Simulation summary

compound  symmetry  system  experiment  theory  remark  result
amorphous Nd0.6Sc0.4O1.5 on 4H-SiC  -  -  -  dielectric-dependent PBE0  a learned potential made the glass; 4f levels left out  calculated insulator bandgap Eg 5.310 eV
cubic ZrB12(110) on a tetragonal Sn(101) substrate  -  -  -  r2SCAN+rVV10  -  ideal work of separation (W_sep) 1.92 J/m2; minimum distance across the interface d_min 2.35 Å; contact potential difference Φ(ZrB12) − Φ(Sn) 0.08 eV
monolayer PtSe2 on Pt(110)  -  -  -  r2SCAN+rVV10  -  unrelaxed W_sep 1.769 J/m2; interlayer distance 2.167 Å; work function Φ of the contact 5.388 eV; vacuum level (VL) shift due to the added sheet -0.294 eV
Zn0.4375Hg0.5625Se–CdSe0.5625S0.4375 heterointerface on CdSe0.5625S0.4375(001)  -  -  -  HSE06 with spin–orbit coupling  -  conduction band lineup (CdSe0.5625S0.4375 measured from Zn0.4375Hg0.5625Se) 0.478 eV; valence band lineup (Zn0.4375Hg0.5625Se measured from CdSe0.5625S0.4375) 0.527 eV; calculated Eg(Hg0.5625Zn0.4375Se) 0.636 eV; calculated Eg(CdS0.4375Se0.5625) 1.641 eV
cubic Au(100) on an orthorhombic Nb3B4(001) substrate  -  -  -  r2SCAN+rVV10  -  ideal work of separation (W_sep) 3.48 J/m2; minimum distance across the interface d_min 2.68 Å; contact potential difference Φ(Au) − Φ(Nb3B4) 1.15 eV
cubic PtP2(100) on an orthorhombic PdSe2(001) substrate  -  -  -  r2SCAN+rVV10  -  ideal work of separation (W_sep) 0.95 J/m2; minimum distance across the interface d_min 2.40 Å; interface dipole barrier 0.40 eV
VC4O4F(H2O)2 in bilayer form  -  -  -  r2SCAN+rVV10  -  work of adhesion (Wad) 0.391 J/m2; interfacial shear stiffness 45.9 GPa/nm; spacing between the closest atomic planes of the two layers 0.373 Å
substitutional Be on Ge or Si sites at the Si0.75Ge0.25/Si(110) interface  -  1.19×10¹⁴ per cm²  -  r²SCAN  the alloy is an ordered stand-in  interface segregation energy E_seg with respect to bulk Si -0.27 eV; interfacial segregation energy relative to bulk Si0.75Ge0.25 0.04 eV; E(impurity in Si0.75Ge0.25) − E(impurity in Si) -0.31 eV
tetragonal AlGaAs2(112) [zincblende (110)] with a tetragonal ZnSnAs2(110) overlayer, lattice match 3  -  -  -  r2SCAN+rVV10  not checked against measurements  valence band lineup (ZnSnAs2 measured from AlGaAs2) 0.37 eV; conduction band lineup (ZnSnAs2 measured from AlGaAs2) -0.72 eV
β-Al1.25Ga0.75O3/β-Al0.75Ga1.25O3 on β-Ga2O3(010)  -  -  -  a dielectric-dependent hybrid with spin–orbit coupling  -  conduction band lineup (β-Al0.75Ga1.25O3 measured from β-Al1.25Ga0.75O3) -0.517 eV; calculated Eg(β-Al1.25Ga0.75O3) 6.367 eV; calculated Eg(β-Al0.75Ga1.25O3) 5.781 eV
tetragonal Ta2B(001) on a tetragonal PrOBr(001) substrate  -  -  -  r2SCAN+rVV10  -  minimum distance across the interface d_min 2.90 Å; interface dipole barrier 1.54 eV
hexagonal BeO(11-20) on a hexagonal WN(10-10) substrate  -  -  -  r2SCAN+rVV10  an idealized interface; this method failed its lab check  inverse interfacial capacitance density at fixed ionic positions 9.8 m²/F; interface contribution to EOT (frozen ions) 3.4 Å
Pt_Er at the Er3Si5(0001)/Si(111) interface  -  1.3×10¹⁴ per cm²  -  HSE  another sort of site lies lower; an idealized interface; the same calculation in r2SCAN failed its lab check  relative energy when substituting for Er in the first Er3Si5 atomic layer (main interface site = 0) 0.00 eV; energy of an interstitial at the interface relative to the main interface site -2.25 eV; ΔE (substituting for Er in bulk Er3Si5, relative to the main interface site) -0.16 eV
tetragonal MgSiAs2(100) with a hexagonal LaGa2(10-11) overlayer  -  -  -  r2SCAN+rVV10 with HSE06 band edges  this method failed a lab check: a barrier's change between two metals on one substrate  barrier height ΦBn 0.86 eV; barrier height ΦBp 0.89 eV
cubic LiAlGe(110) on an orthorhombic ZrO2(110) substrate  -  -  -  r2SCAN+rVV10  -  ideal work of separation (W_sep) 1.52 J/m2; minimum distance across the interface d_min 1.77 Å; interface dipole barrier 1.85 eV
Cu(001) on Si-ended La2SiO5(010) (X1 oxyorthosilicate structure)  -  -  -  r2SCAN+rVV10 with HSE06 band edges  -  barrier height ΦBn 2.18 eV
Pm-3m ZrIr3(100) on Cm InGa3N4(010) [wurtzite (11-20)]  -  -  -  r2SCAN+rVV10 with HSE06 band edges  this method failed a lab check: a barrier's change between two metals on one substrate  barrier height ΦBn 0.93 eV; barrier height ΦBp 1.25 eV
hexagonal Ti(0001) on a rhombohedral Sb2TeSe2(0001) substrate  -  -  -  r2SCAN+rVV10  this method failed a lab check: work of separation  ideal work of separation (W_sep) 2.56 J/m2
gallium sesquioxide  C2/m  -  Ga2O3 (β, monoclinic): band gap = 4.8 eV (approximate)  HSE  -  electronic band gap calculated with SOC 4.19 eV
tetragonal TaO2(100) on a cubic Mo3Ge(110) substrate  -  -  -  r2SCAN+rVV10  -  ideal work of separation (W_sep) 2.51 J/m2; minimum distance across the interface d_min 2.03 Å; contact potential difference Φ(TaO2) − Φ(Mo3Ge) 0.69 eV
Sr-terminated orthorhombic perovskite-type SrHfO3(010)/Cu3Au(111) interface  -  -  -  r2SCAN+rVV10  this method failed a lab check: a work of adhesion's change between two substrates  separation work 0.90 J/m2; work of adhesion (lesser of the work of separation and twice the metal surface energy) 0.90 J/m2; equilibrium wetting angle θeq 116 deg
trigonal SiTe2(01-11) on a cubic SrZrO3(100) substrate  -  -  -  r2SCAN+rVV10  -  minimum distance across the interface d_min 1.98 Å; interface dipole barrier 1.09 eV
tetragonal AlInP2(112) [zincblende (110)] with a monoclinic Pb2O3(100) overlayer  -  -  -  r2SCAN+rVV10 with HSE06 band edges  -  valence band lineup (Pb2O3 measured from AlInP2) -1.36 eV; conduction band lineup (Pb2O3 measured from AlInP2) -1.56 eV
tetragonal CdZnTe2(001) [zincblende (100)] with a cubic GaSb(100) overlayer, lattice match 4  -  -  -  r2SCAN+rVV10  not checked against measurements  valence band lineup (GaSb measured from CdZnTe2) 0.43 eV; conduction band lineup (GaSb measured from CdZnTe2) -0.39 eV
matlockite-type BiOCl(001)/Au(111) interface  -  -  -  r2SCAN+rVV10  this method failed a lab check: a work of adhesion's change between two substrates  separation work 0.40 J/m2; work of adhesion (lesser of the work of separation and twice the metal surface energy) 0.40 J/m2; equilibrium wetting angle θeq 132 deg
trigonal AlPO4(0001) with a tetragonal CuAl2(110) overlayer  -  -  -  r2SCAN+rVV10 with HSE06 band edges  this method failed a lab check: a barrier's change between two metals on one substrate  barrier height ΦBn 2.67 eV; barrier height ΦBp 5.17 eV
Fd-3m Si(100) on P4/n SrBr2(001)  -  -  -  r2SCAN+rVV10  -  ideal work of separation (W_sep) 0.69 J/m2; minimum distance across the interface d_min 2.48 Å; interface dipole barrier 0.86 eV
tetragonal TmOI(001) with a monoclinic Li3TaO4(001) overlayer  -  -  -  r2SCAN+rVV10 with HSE06 band edges  4f levels left out  valence band lineup (Li3TaO4 measured from TmOI) -0.85 eV; conduction band lineup (Li3TaO4 measured from TmOI) 1.29 eV
Cu2WS4 on MoTe2  -  -  -  r2SCAN+rVV10  -  interlayer adhesion energy 14.69 meV/Å²; interlayer distance 3.457 Å; interfacial dipole step ΔV 0.09 eV
I-42d SiO2(001) on I-42d ZnGeAs2(100)  -  -  -  r2SCAN+rVV10 with HSE06 band edges  -  valence band lineup (SiO2 measured from ZnGeAs2) -4.21 eV; conduction band lineup (SiO2 measured from ZnGeAs2) 2.59 eV
amorphous HfO2 covered by IrSb  -  -  -  r²SCAN  a learned potential made the glass; this method failed a lab check: effective work function on HfO₂  effective work function of the metal on the dielectric 4.775 eV
trigonal Ti2O(01-11) on a trigonal SrMg2N2(10-11) substrate  -  -  -  r2SCAN+rVV10  -  minimum distance across the interface d_min 1.93 Å; interface dipole barrier 1.54 eV